Simulation summary

hybrid DFT (HSE06) predicts that C10H15NO3 (P21) has a calculated minimum vertical gap between the valence and conduction bands of 6.16 eV and a calculated E_gap with SO coupling of 6.08 eV. hybrid DFT (HSE06) predicts that K2NaHgF6 (P2_1/c) has a calculated minimum vertical gap between the valence and conduction bands of 1.39 eV and a calculated E_gap with SO coupling of 1.41 eV. DFT (r2SCAN) gives SrCuBe2F8 (C2/m) a calculated minimum vertical gap between the valence and conduction bands of 1.43 eV. r2SCAN+rVV10 gives Cs2NaLi2I5 (C2/m) a calculated minimum vertical gap between the valence and conduction bands of 4.59 eV and a calculated E_gap with SO coupling of 4.31 eV. hybrid DFT (HSE06) gives Fr2NiP2 (Cmcm) a calculated minimum vertical gap between the valence and conduction bands of 1.92 eV, a calculated E_gap with SO coupling of 1.51 eV and a calculated direct band gap with SOC of 1.89 eV. hybrid DFT (HSE06) gives Cs2LiAsS4 (Fddd) a calculated minimum vertical gap between the valence and conduction bands of 3.27 eV and a calculated E_gap with SO coupling of 3.27 eV. r2SCAN+rVV10 gives C15H13Cl3LuN3O (P-1) a calculated minimum vertical gap between the valence and conduction bands of 2.81 eV. hybrid DFT (HSE06) gives MgTi3V5O16 (P1) a calculated minimum vertical gap between the valence and conduction bands of 1.49 eV. hybrid DFT (HSE06) gives SnNbF7 (P2_1/m) a calculated minimum vertical gap between the valence and conduction bands of 4.48 eV, a calculated E_gap with SO coupling of 4.41 eV and a calculated direct band gap with SOC of 4.46 eV. hybrid DFT (HSE06) predicts that NaAuO2 (Cmcm) has a calculated minimum vertical gap between the valence and conduction bands of 3.37 eV, a calculated E_gap with SO coupling of 2.87 eV and a calculated direct band gap with SOC of 3.42 eV. DFT (r2SCAN) gives BaMn2P2 (I4/mmm) a calculated minimum vertical gap between the valence and conduction bands of 0.60 eV. r2SCAN+U+rVV10 predicts that CsCuMn2Cl8 (P-3) has a calculated minimum vertical gap between the valence and conduction bands of 0.40 eV.